DFT results

HSE03 predicts that Ti2HfN (Cmmm) has a DOS within ~0.2 eV of E_F of 0.320 states/eV per atom and an average band velocity magnitude at E_F of 4.509 10⁵ m/s.
r²SCAN gives ZnCuSr2O4 (P4/mmm) a DOS within ~0.2 eV of E_F of 0.084 states/eV per atom.
GGA-PBEsol gives SnNi4Zr (F-43m) (at the lattice parameters of ZrNi4Zn) a DOS within ~0.2 eV of E_F of 0.876 states/eV per atom, a directionally averaged bare plasma frequency of 2.543 eV and a ρ × λ (directional average) of 14.88 10⁻¹⁶ Ω m².
rev-vdW-DF2 predicts that NbTiSi2As2 (P4mm) has a DOS within ~0.2 eV of E_F of 0.316 states/eV per atom.